Calculated properties

crystal	space group	method	energy of mixing from Mg2Pt3Si and Cd2Pt3Si in the R-3m structure [meV/atom]
rhombohedral MgCd$_3$Pt$_6$Si$_2$	R3m	GGA-PBEsol	-5.859